formula & symmetry & theory & volume per atom [Å³/atom] \\
\hline
LiVN2 & I-42d & r²SCAN & 11 \\